Relaxed structures from a DFT study of SiH3SiH2 adsorbed on Ru/Si-terminated CsCl-type RuSi(110) precovered with 16.5 Ru per nm²

They can include metastable forms and reference structures, such as a clean host or a free molecule. Learned potentials proposed many of the starting structures, and made any amorphous part.

A slab (H5Ru48Si34), relaxed in rev-vdW-DF2 with the first 32 atoms held:
87
Lattice="10.1525 0 0 -3.3842 9.5719 0 0 0 25" pbc="T T F"
Ru 0.846 1.196 6
Si 3.384 1.196 6
Ru 5.922 1.196 6
Si 8.46 1.196 6
Si 0 3.59 6
Ru 2.538 3.59 6
Si 5.076 3.59 6
Ru 7.614 3.59 6
Ru -0.846 5.982 6
Si 1.692 5.982 6
Ru 4.23 5.982 6
Si 6.768 5.982 6
Si -1.692 8.375 6
Ru 0.846 8.375 6
Si 3.384 8.375 6
Ru 5.922 8.375 6
Si 0 0 8.072
Ru 2.538 0 8.072
Si 5.076 0 8.072
Ru 7.614 0 8.072
Ru -0.846 2.393 8.072
Si 1.692 2.393 8.072
Ru 4.23 2.393 8.072
Si 6.768 2.393 8.072
Si -1.692 4.786 8.072
Ru 0.846 4.786 8.072
Si 3.384 4.786 8.072
Ru 5.922 4.786 8.072
Ru -2.538 7.179 8.072
Si 0 7.179 8.072
Ru 2.538 7.179 8.072
Si 5.076 7.179 8.072
Ru 0.863 1.186 10.112
Ru 5.93 1.192 10.097
Si -0.003 3.568 10.136
Ru 2.509 3.606 10.114
Ru 7.597 3.595 10.116
Ru -0.83 5.969 10.145
Si 1.71 5.984 10.132
Ru 4.244 5.969 10.105
Si 6.761 5.978 10.137
Si -1.686 8.38 10.14
Ru 0.836 8.382 10.11
Ru 5.914 8.382 10.134
Si 3.398 1.199 10.166
Si 8.442 1.205 10.17
Si 5.073 3.582 10.16
Si 3.368 8.387 10.169
Ru -0.821 2.416 12.121
Ru 4.238 2.403 12.109
Ru 2.522 7.12 12.111
Si -0.01 0.045 12.187
Ru 7.545 0.011 12.201
Ru 5.954 4.848 12.173
Si 8.454 4.754 12.193
Si 0.039 7.199 12.207
Si 5.037 7.185 12.202
Ru 7.607 7.19 12.226
Ru -0.871 9.52 12.171
Si 5.063 0.02 12.304
Si 1.731 2.369 12.26
Si 6.745 2.378 12.308
Ru 0.898 4.728 12.266
Si 3.417 4.764 12.281
Ru 0.807 1.208 14.13
Ru 7.698 3.578 14.142
Ru -0.837 5.969 14.075
Ru 5.913 8.411 14.071
Ru 2.717 3.45 14.239
Ru 4.155 6.102 14.16
Ru 0.947 8.275 14.163
Ru 5.736 1.329 14.292
Ru 0.141 3.686 14.521
Ru 1.622 5.771 14.531
Ru 6.805 6.051 14.477
Ru -1.725 8.291 14.482
Ru 8.454 1.192 14.679
Ru 5.316 3.979 14.742
Ru 3.467 8.48 14.652
Ru 3.134 0.805 14.77
H 9.372 1.131 16.018
Si 4.297 2.358 16.088
H 2.864 0.388 16.303
Si 6.886 0.592 16.269
H 5.584 4.412 16.271
H 4.293 2.37 17.584
H 6.765 0.697 17.758

A slab (H5Ru48Si34), relaxed in rev-vdW-DF2 with the first 32 atoms held:
87
Lattice="10.1525 0 0 -3.3842 9.5719 0 0 0 25" pbc="T T F"
Ru 0.846 1.196 6
Si 3.384 1.196 6
Ru 5.922 1.196 6
Si 8.46 1.196 6
Si 0 3.59 6
Ru 2.538 3.59 6
Si 5.076 3.59 6
Ru 7.614 3.59 6
Ru -0.846 5.982 6
Si 1.692 5.982 6
Ru 4.23 5.982 6
Si 6.768 5.982 6
Si -1.692 8.375 6
Ru 0.846 8.375 6
Si 3.384 8.375 6
Ru 5.922 8.375 6
Si 0 0 8.072
Ru 2.538 0 8.072
Si 5.076 0 8.072
Ru 7.614 0 8.072
Ru -0.846 2.393 8.072
Si 1.692 2.393 8.072
Ru 4.23 2.393 8.072
Si 6.768 2.393 8.072
Si -1.692 4.786 8.072
Ru 0.846 4.786 8.072
Si 3.384 4.786 8.072
Ru 5.922 4.786 8.072
Ru -2.538 7.179 8.072
Si 0 7.179 8.072
Ru 2.538 7.179 8.072
Si 5.076 7.179 8.072
Ru 0.805 1.225 10.122
Ru 5.893 1.219 10.117
Si 8.454 1.188 10.143
Si 0.008 3.594 10.141
Ru 2.572 3.571 10.12
Ru 7.655 3.56 10.128
Ru -0.88 6.007 10.127
Si 1.686 5.973 10.147
Ru 4.191 6.013 10.127
Si 6.763 5.975 10.131
Ru 0.884 8.345 10.124
Si -1.691 8.38 10.123
Si 3.383 8.384 10.141
Ru 5.959 8.352 10.125
Si 3.386 1.196 10.152
Si 5.078 3.59 10.154
Ru 7.611 0.003 12.096
Ru 0.848 4.779 12.106
Ru 5.932 4.797 12.092
Ru -0.873 9.544 12.07
Si 0.001 0.002 12.239
Si 5.072 0.012 12.245
Si 1.706 2.392 12.241
Ru 4.224 2.373 12.232
Si -1.692 4.786 12.216
Si 3.397 4.764 12.241
Si -0.002 7.183 12.238
Si 5.079 7.185 12.214
Ru -0.839 2.391 12.28
Si 6.739 2.385 12.252
Ru 2.533 7.183 12.282
Ru 7.604 7.168 12.271
Ru 2.409 3.689 14.148
Ru 7.525 3.671 14.126
Ru -0.72 5.872 14.14
Ru 4.337 5.948 14.118
Ru 0.697 8.488 14.147
Ru 5.766 8.474 14.145
Ru 1.015 1.099 14.151
Ru 6.084 1.071 14.17
Ru 3.487 1.334 14.586
Ru 8.598 1.348 14.569
Ru -0.119 3.389 14.585
Ru 5.041 3.532 14.597
Ru 1.78 6.143 14.559
Ru 6.888 6.159 14.552
Ru -1.821 8.196 14.556
Ru 3.224 8.181 14.606
H 4.869 3.952 16.222
Si 4.462 2.228 16.532
H 5.612 1.648 17.313
H 1.647 3.527 17.262
Si 2.738 2.841 18.026
H 2.192 1.6 18.654
H 3.227 3.76 19.102

A slab (H5Ru48Si34), relaxed in rev-vdW-DF2 with the first 32 atoms held:
87
Lattice="10.1525 0 0 -3.3842 9.5719 0 0 0 25" pbc="T T F"
Ru 0.846 1.196 6
Si 3.384 1.196 6
Ru 5.922 1.196 6
Si 8.46 1.196 6
Si 0 3.59 6
Ru 2.538 3.59 6
Si 5.076 3.59 6
Ru 7.614 3.59 6
Ru -0.846 5.982 6
Si 1.692 5.982 6
Ru 4.23 5.982 6
Si 6.768 5.982 6
Si -1.692 8.375 6
Ru 0.846 8.375 6
Si 3.384 8.375 6
Ru 5.922 8.375 6
Si 0 0 8.072
Ru 2.538 0 8.072
Si 5.076 0 8.072
Ru 7.614 0 8.072
Ru -0.846 2.393 8.072
Si 1.692 2.393 8.072
Ru 4.23 2.393 8.072
Si 6.768 2.393 8.072
Si -1.692 4.786 8.072
Ru 0.846 4.786 8.072
Si 3.384 4.786 8.072
Ru 5.922 4.786 8.072
Ru -2.538 7.179 8.072
Si 0 7.179 8.072
Ru 2.538 7.179 8.072
Si 5.076 7.179 8.072
Ru 0.867 1.181 10.125
Si 3.382 1.22 10.134
Ru 5.931 1.193 10.12
Ru 2.519 3.595 10.124
Ru 7.614 3.595 10.102
Ru -0.825 5.966 10.101
Si 1.688 5.967 10.146
Ru 4.247 5.97 10.117
Si 6.786 5.983 10.149
Si -1.719 8.361 10.137
Ru 0.818 8.402 10.122
Si 3.387 8.365 10.132
Ru 5.909 8.389 10.106
Si 8.475 1.209 10.162
Si -0.016 3.575 10.175
Si 5.079 3.579 10.158
Ru -2.524 7.181 12.113
Si -0.003 7.202 12.14
Ru 2.491 0.038 12.246
Si 5.083 0.022 12.198
Ru 4.202 2.383 12.171
Si 6.773 2.357 12.244
Ru 9.282 2.379 12.152
Ru 5.936 4.72 12.165
Ru 0.849 4.828 12.203
Si 3.385 4.778 12.225
Si 5.11 7.149 12.21
Ru 2.537 7.167 12.153
Ru 4.204 9.501 12.166
Si 10.132 0.001 12.283
Si 1.652 2.429 12.287
Si 8.453 4.757 12.296
Ru 4.188 6.019 14.111
Ru -0.911 6.133 14.123
Ru 0.883 8.343 14.069
Ru 6.028 8.257 14.141
Ru 0.698 1.319 14.228
Ru 5.794 1.256 14.154
Ru 2.649 3.546 14.172
Ru 7.732 3.446 14.258
Ru 3.24 1.065 14.489
Ru 5.169 3.704 14.477
Ru 1.668 5.995 14.493
Ru 3.375 8.411 14.459
Ru -1.597 8.585 14.527
Ru 8.226 0.869 14.614
Ru 6.643 5.806 14.697
Ru 0.198 3.933 14.779
H 1.609 4.489 15.693
H 4.677 9.043 15.675
Si 9.319 2.291 16.083
Si -1.726 4.949 16.065
H 6.186 6.352 16.142
H 9.282 2.19 17.582
H -1.702 5.019 17.561
